DFT results

Compound, Symmetry, System, Theory, Remark, Bulk modulus B [GPa], measured
LiRuN, P63mc, -, SevenNet-0 (machine-learned potential), -, 46, -
cubic MgCdAl4O8, #216, -, SevenNet-0 (machine-learned potential), -, 176, -
tetragonal ordered InAs0.5Sb0.5, #115, -, PET-OMAD-S (machine-learned potential), -, 45, -
Hf2N2S, P63/mmc, -, RPBE, -, 165, -
sulvanite-type Cu3NbS4, P-43m, -, DFT (PBE), -, 39, -
monoclinic ZrO2, #12, -, rigid-ion Morse (force field), -, 207, ZrO2 (phase not stated): bulk modulus 212 GPa
monoclinic Pd2Ni2SnSi3, #6, -, PET-OMat-S (machine-learned potential), -, 132, -
Mg4ZnO5, I4/m, -, MACE-MPA-0 (machine-learned potential), -, 154, -
trigonal SnSi5C6, #156, -, DFT (PBEsol), -, 201, -
monoclinic RbCSeF3, #14, -, r2SCAN meta-GGA, -, 11, -
tetragonal BTiN2Cl, #119, -, DFT (PBEsol), -, 149, -
monoclinic Cu2InAlO4, #12, -, SevenNet-l3i5 (machine-learned potential), -, 148, -
cubic LaPtBi, #216, in the unit cell of DyPtBi, r2SCAN meta-GGA, -, 131, -
LiCo2Sn, Fm-3m, -, DFT (PBEsol), -, 143, -
trigonal GdY2N3, #164, -, DFT (PBEsol), -, 168, -
cubic AlCNi3, #221, -, DFT (PBE), doubtful, 196, -
monoclinic PtPdSi2, #9, -, PET-MAD-S 1.6 (machine-learned potential), -, 162, -
monoclinic Cu2NI, #5, -, PET-OMAD-S (machine-learned potential), -, 76, -
rhombohedral Ru3Sn2, #166, -, PET-OMat-S (machine-learned potential), -, 152, -
tetragonal Cs3MgCl5, #140, -, DFT (PBEsol), -, 13, -
trigonal ordered HfS0.5Se1.5, #164, ordered P-3m1 structure with 25% unlike-atom pairs, PET-MAD-S 1.6+D3(BJ) (machine-learned potential), -, 35, -
TiHfCN, P3m1, -, PET-OMat-S (machine-learned potential), -, 210, -
rhombohedral LaSc2LuO6, #146, -, r2SCAN+D3(BJ)-ATM, -, 156, -
hexagonal Co5Cu, #187, -, MEAM (force field), -, 194, -